DFT results

| Crystal | Case | Theory | Remark | Heaped or upright form energy, taken relative to the flat-lying form [eV] |
|---|---|---|---|---|
| adsorbed Ag 4-mer on O-modified Mo(110) (2×1 adlayer, θ = 1/2, threefold-coordinated sites) | prior to any reaction with the substrate | DFT (PBEsol) | the same calculation in r2SCAN+rVV10 missed its lab check; a larger cell may hold a lower, longer shape | -0.13 |
| a 2-atom Pt cluster on monolayer MoSe2 | unreacted with the surface | rev-vdW-DF2 | the same calculation in r2SCAN+rVV10 missed its lab check; the flat form isn't level | 0.35 |
| a 2-atom Fe cluster on α-cristobalite SiO2(101) with 4.9 F per nm² | unreacted with the surface | rev-vdW-DF2 | the same calculation in r2SCAN+rVV10 missed its lab check; the two forms lie at unlike depths, so it's no preference of shape; rests on an intact structure that is metastable against reacting with the surface; the heaped form may be barely stable, or a saddle; the flat form isn't level | 0.22 |